DFT results

crystal & space group & case & functional & shortest interatomic distance from Ti at the site adjacent to the fault plane (closest site) [angstrom] & distance between Ti and its closest neighboring atom, far from the fault [angstrom] & V_rel (far from the fault) [Å3] \\
\hline
hexagonal Hf & P63/mmc & substitutional Ti solute on the Hf site at the (0001) deformation fault (I2) & r2SCAN meta-GGA & 3.113 & 3.086 & -4.7 \\